First-principles data

Crystal  Symmetry  System  Theory  Remark  Result
Hf<sub>3</sub>Nb<sub>4</sub>C<sub>2</sub>N<sub>5</sub>  No. 1  O<sub>N</sub> center (site 3 of 5), 1 of 10 replaced  r2SCAN+rVV10  -  substitution energy -1.56 eV
(010)-oriented RhNi<sub>3</sub>Si<sub>2</sub> surface  No. 26  film thickness 6.9 Å  SevenNet-l3i5 (machine-learned potential)  -  surface energy 1.85 J/m²
WMnPd<sub>14</sub>  No. 123  Vac<sub>Pd</sub><sup>0</sup> center (site 3 of 5), 32-atom simulation cell  r2SCAN  -  density of states within about 0.4 eV of the Fermi level 0.985 states/eV per atom; spin polarisation near the Fermi level -3.89 %; net spin moment of the cell 9.358 μB; largest spin moment on one atom 4.261 μB
Nb<sub>2</sub>Sn<sub>3</sub>S<sub>6</sub>Se<sub>4</sub>  No. 8  -  MACE-MPA-0+D3(BJ) (machine-learned potential)  without LO-TO splitting  highest zone-center phonon frequency 309 cm⁻¹
NbS  P3m1  B substituting for S, 1 in 18  GAM  doubtful: it includes the strain energy of another functional's geometry  substitution energy -0.31 eV
PtNi<sub>2</sub>B  No. 63  -  HSE06  -  formation energy -0.24 eV per atom
CaAgZn<sub>4</sub>  No. 216  Vac<sub>Zn</sub><sup>0</sup> center, 24-site supercell, all Δμ = 0 relative to the elemental phases  PET-MAD-S 1.6 (machine-learned potential)  -  formation energy 0.52 eV
MnFe<sub>2</sub>Ni<sub>3</sub>  No. 123  Au<sub>Ni</sub> center (site 4 of 4), Au doping level: 16.7%  HSE06  -  density of states within about 0.4 eV of the Fermi level 0.436 states/eV per atom; spin polarisation near the Fermi level -55.71 %; net spin moment of the cell 24.04 μB; largest spin moment on one atom 4.004 μB
ScNi<sub>2</sub>Al  No. 225  -  r2SCAN  -  volume 13.5 Å³ per atom
MnPd<sub>8</sub>  No. 139  -  PBEsol  without LO-TO splitting  highest zone-center phonon frequency 211 cm⁻¹
tin(II) oxalate  No. 15  Si<sub>C</sub> center, 1 of 12 replaced  rVV10  -  substitution energy -1.45 eV
Cu2ZnSnS4  I-4  Rh substituting for Zn, 1 in 4  r2SCAN  doubtful  substitution energy 2.25 eV